Calculated properties

compound, system, theory, remark, result
clean m-ZrO₂(1̄11), "surface O atom (bonded to 2 Zr, and to Si of the adsorbate; 0.1 Å above the adsorbate-free surface's top heavy atom) beside reacted SiMe3(OMe) (split into C3H9Si (on O) and CH3O (on Zr)), coverage 0.75 × 10¹⁴ cm⁻²", PBEsol ΔSCF on r2SCAN+rVV10 geometries, "its lab check passed, but had no case like this; other products may be lower", "O 1s binding energy (referenced to the vacuum level of the adsorbate-free surface, calibrated to one measured line) 536.02 eV; O 1s relative binding energy (substrate line set to zero) 0.68 eV"
TMS-silylated amorphous SiO₂ with 2.1 O-SiMe3 and 2.1 OH per nm², "O atom (in C5H8O2; bonded to H and C; donating an H bond to O) of reacted acetylacetone (enol) (turned into C6H11O2 (with CH3 from the slab, on Si)), coverage 0.69 × 10¹⁴ cm⁻²", r2SCAN ΔSCF on r2SCAN+rVV10 geometries, "its lab check passed, but had no case like this; one small patch, and a learned potential made the glass; the surface is metastable, as it has a lower form; other products may be lower", "O 1s binding energy (referenced to the vacuum level of the adsorbate-free surface, calibrated to one measured line) 537.74 eV; O 1s relative binding energy (substrate line set to zero) 0.16 eV; initial-state component of the O 1s binding energy shift with respect to the substrate line -0.19 eV; ΔBE_final(O 1s) vs. substrate peak 0.35 eV"
"chlorinated α-Al₂O₃ (0001), terminal Cl at 5.1 nm⁻², bridging OH at 5.1 nm⁻²", "surface O atom (bonded to 3 Al, and to Si of the adsorbate; 2.7 Å below the adsorbate-free surface's top heavy atom; one of 3 alike) beside the adsorbed product of the step O-H* + SiH3(NiPr2) → O-SiH3* + HNiPr2, coverage 0.73 × 10¹⁴ cm⁻²", HSE06 ΔSCF on r2SCAN+rVV10 geometries, "its lab check passed, but had no case like this; the product may have lower forms", "O 1s binding energy (referenced to the vacuum level of the adsorbate-free surface, calibrated to one measured line) 538.67 eV; O 1s relative binding energy (substrate line set to zero) 0.60 eV"